With PBE, we obtain for the (11-20) surface of Cr2NCl (space group P3m1) (7.8 Å film) (remark: doubtful) an electron work function of 4.60 eV. With revPBE+D3, we obtain for a neutral native aluminum interstitial in Ga$_{5}$AlAs$_{6}$ (space group P3m1, No. 156) (36-site supercell, all Δμ = 0 relative to the elemental phases) (remark: doubtful: it includes the strain energy of another functional's geometry) a formation energy of 2.31 eV. With PBE, we obtain for the (11$\bar{2}$0) face of SrInAl$_{2}$Sb (space group P3m1, No. 156) (t$_{film}$ = 9.0 Å) (remark: doubtful: it includes the strain energy of another functional's geometry) a surface energy per unit area of 0.43 J/m^2. With rVV10, we obtain for AlBN$_{2}$ (space group P$\bar{6}$m2, No. 187) an a of 2.887 Å, a lattice parameter c of 6.540 Å, a crystallographic density D$_{x}$ of 2.315 g/cm^3, a mean distance to the closest neighbouring atom of 1.667 Å and a mean nearest-neighbour (NN) distance of nitrogen for a coordination number of 3 of 1.667 Å. With MACE-MPA-0 (machine-learned potential), we obtain for Sc$_{2}$AlGaO$_{6}$ (space group R3, No. 146) a bulk modulus B of 175 GPa. Calculations on a neutral germanium vacancy defect in NbGe$_{2}$ (space group P3$_{2}$12, No. 153) (27-atom supercell, Ge-rich conditions) with PET-MAD-S 1.6 (machine-learned potential) yield a formation energy of 1.11 eV. With PBEsol, we obtain for the (001) face of cubic RbBH$_{4}$ (space group F$\bar{4}$3m, No. 216) (t$_{film}$ = 17.4 Å) a surface energy per unit area of 0.12 J/m^2. With PBEsol, we obtain for a neutral phosphorus vacancy defect (next to 1 Al and 3 Ga) in GaAlP$_{2}$ (space group R3m, No. 160) (+4.5% biaxial strain in the (0001) plane (cubic {111}), 28-atom supercell) an average displacement of first-nearest-neighbor atoms away from the defect site of -0.063 Å and a maximum atomic displacement in the host lattice of 0.537 Å.